Simulation summary

HSE06@PBE run on orthorhombic Li2Sr2CTe (Pmn2_1) finished: calculated lowest direct bandgap = 1.182 eV
GGA-PBEsol run on trigonal ordered Ga0.25Al0.75N (P3m1), Ga-site Ge (Ge(Ga)), substitution level 1/4 finished: substitution energy = 2.65 eV
GGA-PBEsol run on hexagonal Na2Pt(10-10) slab (P6_3/mmc), d_slab = 16.9 Å (remark: doubtful) finished: E_surf = 0.43 J m⁻²
r2SCAN meta-GGA run on monoclinic SnGeSi5C5 (Cm) finished: N(E) within ~0.4 eV of EF = 0.138 states/eV per atom
PET-OMat-S+D3(BJ) (machine-learned potential) run on cubic ordered Al0.75Ga0.25As (P-43m) finished: transverse acoustic velocity vT in polycrystalline form = 3.111 km s⁻¹, Debye temperature derived from elastic moduli = 363.2 K
GGA-PBEsol run on Hf4ZrCN4 (Cm), neutral N vacancy (site 3 of 4), 30-atom cell finished: N(E) within ~0.4 eV of EF = 0.289 states/eV per atom
DFT-LDA run on trigonal Mo3NbS4Se4 (P3m1) finished: N(E) within ~0.4 eV of EF = 0.210 states/eV per atom
r2SCAN meta-GGA run on orthorhombic CoNiGeSi(010) slab (Pmc2_1), d_slab = 11.6 Å finished: N(E) within ~0.2 eV of EF = 0.326 states/eV per atom
GGA-PBE run on tetragonal CsKRb2I2Br2 (I-4m2) finished: formation energy = -1.70 eV atom⁻¹
r2SCAN meta-GGA run on orthorhombic Zr2BC2 (Fmmm) finished: N(E) within ~0.4 eV of EF = 0.312 states/eV per atom
SevenNet-l3i5+D3(BJ) (machine-learned potential) run on rhombohedral BiAlO3 finished: volume = 11.0 Å3/atom
RPBE run on orthorhombic La2AuAgAl6 (Cmm2), Al-site Cd (Cd(Al)) (next to 1 Ag and 4 Al), substitution level 1/18 (remark: doubtful: it includes the strain energy of another functional's geometry) finished: substitution energy = 0.70 eV
PBE+D3(BJ) run on CdI2-type magnesium bromide, freestanding sheet, 2L finished: nearest-neighbor distance averaged over all atoms = 2.674 Å, thickness between the outermost atoms = 9.333 Å, avg. interlayer spacing = 6.300 Å
GGA-PBEsol run on wurtzite aluminum arsenide, neutral missing As atom (v(As)), 72-atom simulation cell finished: mean radial displacement of the defect's first coordination shell (positive outward) = -0.291 Å, largest host-atom relaxation distance = 0.520 Å
DFT-LDA run on FeB-type titanium monosilicide(001) slab (Pnma), d_slab = 10.0 Å (remark: doubtful: it includes the strain energy of another functional's geometry) finished: E_surf = 2.83 J m⁻²
MACE-MPA-0 (machine-learned potential) run on KHg2 (Imma), (110) surface, 11.2 Å film finished: E_surf = 0.22 J m⁻²
GGA-PBE run on AlBN2, (010) film, about 10 Å thick (on the ordered crystal's own axes), with Sc for the outermost Al finished: nearest-neighbor distance averaged over all atoms = 1.676 Å, thickness between the outermost atoms = 8.720 Å, nearest-neighbour separation between a substitutional atom and the host film = 1.960 Å
GGA-PBE run on zinc-blende gallium bismuthide(110) slab, d_slab = 6.7 Å finished: calculated energy band gap = 0.00 eV
Stillinger-Weber (force field) run on rhombohedral HgZn4Se3Te2 (R3m) finished: Voigt–Reuss–Hill shear modulus = 25.36 GPa, Young's modulus (Voigt–Reuss–Hill average) = 67.63 GPa, elastic stiffness coefficient c11 = 114.9 GPa, elastic stiffness coefficient c12 = 55.66 GPa, elastic stiffness coefficient c13 = 44.56 GPa, elastic stiffness coefficient c33 = 94.31 GPa
GGA-PBE run on diamond-cubic germanium(001) slab (Fd-3m), H-terminated 5.8 Å slab finished: conduction band minimum below the vacuum level = 3.42 eV
GGA-PBEsol run on FeCoB2 (Pmn21), (100) surface, 4.5 Å film finished: WF = 5.22 eV
MACE-MPA-0 (machine-learned potential) run on tetragonal InBiGaAlSb4(100) slab (I-4), d_slab = 15.9 Å (remark: doubtful: the cell's symmetry or starting geometry may have kept it from a lower structure) finished: E_surf = 0.35 J m⁻²
MACE-MPA-0 (machine-learned potential) run on trigonal BaCd2Sb2 (P-3m1) finished: formation energy = -0.55 eV atom⁻¹
GGA-PBEsol run on orthorhombic ordered Zr0.5Ti0.5Si2 (Amm2), neutral missing Ti atom (v(Ti)), 30-atom supercell, elemental reference states finished: E_f = 2.99 eV